{"compound": "Pb2LiCsCl6", "space_group": "P4/mmm, tetragonal", "method": "PET-OMat-S (machine-learned potential)", "formation energy [eV/atom]": -1.47}
{"compound": "Hf3CN2", "space_group": "P21/m", "system": "+1% biaxial strain in the (001) plane", "method": "r2SCAN", "cell volume per atom [Å³ per atom]": 12.0}
{"compound": "froodite (PdBi2)", "system": "initial symmetry C2/m", "method": "r2SCAN+D3(BJ)", "average DOS within approximately ±0.2 eV of the Fermi level [states/eV per atom]": 0.346}
{"compound": "Na3TlF6", "space_group": "Fm-3m", "method": "PBEsol", "electron effective mass [m_0]": 0.62}
{"compound": "Ni2EuGeSb", "space_group": "P4/nmm, tetragonal", "method": "PBE+U", "formation energy [eV/atom]": -0.48}
{"compound": "AlAg", "space_group": "R-3m, rhombohedral", "system": "-1.2% biaxial strain parallel to (0001)", "method": "PBEsol", "average DOS within approximately ±0.2 eV of the Fermi level [states/eV per atom]": 0.309, "average band velocity magnitude at EF [10⁵ m/s]": 9.752, "strain-induced change in total energy [meV atom⁻¹]": 2.768, "average in-plane normal stress (+ tensile, − compressive) [GPa]": -2.301}
{"compound": "HfSi3O8", "space_group": "Cmmm, orthorhombic", "method": "PET-OMat-S (machine-learned potential)", "lowest q = 0 optical phonon frequency ν_opt (minus sign if imaginary) [1/cm]": 43.92}
{"compound": "ZrHf", "space_group": "P-6m2, hexagonal", "system": "-3% biaxial strain parallel to (0001)", "method": "r2SCAN", "cell volume per atom [Å³ per atom]": 22.0}
{"compound": "VHfN2", "space_group": "P4/mmm, tetragonal", "method": "PBEsol", "density [g/cc]": 10.54, "avg. NN distance rNN [Å]": 2.163, "unit cell dimension a [Å]": 3.059, "c [Å]": 4.334, "average nearest-neighbor distance at the 6-coordinate V site [Å]": 2.164}
{"compound": "Mg3BeS3Se", "space_group": "R3m, rhombohedral", "method": "PBEsol", "harmonic mean of the directional hole effective masses [m_0]": 0.592}
{"compound": "ReCrSr2O6", "space_group": "Fm-3m, cubic", "system": "-1% biaxial strain parallel to (001)", "method": "MACE-MPA-0 (machine-learned potential)", "cell volume per atom [Å³ per atom]": 12.3}
{"compound": "Ga3AlSb4", "space_group": "P-43m, cubic", "method": "PBE", "cell volume per atom [Å³ per atom]": 30.1}
{"compound": "PdPb2", "space_group": "I4/mcm", "system": "-0.5% biaxial strain in the (001) plane", "method": "LDA", "average DOS within approximately ±0.2 eV of the Fermi level [states/eV per atom]": 0.505}
{"compound": "PtCs2C2", "space_group": "P-3m1, trigonal", "system": "ε_[0001] = +3%, uniaxial", "method": "PBE", "strain-induced change in total energy [meV atom⁻¹]": 18.83, "σ (uniaxial, tension positive) [GPa]": 6.357}
{"compound": "chalcopyrite InCuS2", "space_group": "I-42d, tetragonal", "system": "-1% biaxial strain parallel to (100)", "method": "PBE", "strain-induced change in total energy [meV atom⁻¹]": 1.042, "average in-plane normal stress (+ tensile, − compressive) [GPa]": -0.717}
{"compound": "TiWO5", "space_group": "Pm", "system": "-2% biaxial strain in the (001) plane", "method": "PBEsol", "electron effective mass [m_0]": 0.63}